Calculated properties

Calculations on NdPO4 (space group P6222) with r2SCAN yield a flatness of the Wulff polyhedron of 1.